First-principles data

SevenNet-l3i5 (machine-learned potential) run on In2AlAs3 in P3m1, (11-20) surface, 4.3 Å film finished: surface energy = 0.4 J m⁻²
r²SCAN run on CoNiSi4 in R-3m, (11-20) surface, 3.8 Å film finished: D(E) averaged from about 0.2 eV below to about 0.2 eV above EF = 0.443 states/eV per atom
HSE06 run on SnSb₂Te₄ in R3̄m finished: calculated lowest direct bandgap = 0.475 eV
SevenNet-l3i5+D3(BJ) (machine-learned potential) run on ordered MgS₀.₇₅Se₀.₁₂₅Te₀.₁₂₅ in Cm finished: compression modulus = 55 GPa